Computed values

SevenNet-l3i5 (machine-learned potential) predicts that thallium lithium aluminum hydride (Tl₂LiAlH₆) (space group #225) has a longitudinal speed of sound in a polycrystal of 2.339 km/s, a transverse speed of sound in a polycrystal of 1.013 km/s and an elastic Debye temperature of 146.8 K.